First-principles data

Compound & Symmetry & Case & Functional & Remark & Result \\
\hline
orthorhombic Ba3NiRu2Ir3As6 & F222 & -1.2% biaxial strain in the (100) plane & DFT (r2SCAN) & - & mean atomic volume 21.0 Å3/atom \\
monoclinic C5H5FAtN & P2_1/m & - & r2SCAN+D4 & doubtful & reciprocal of the direction-averaged inverse hole effective mass 2.139 mₑ \\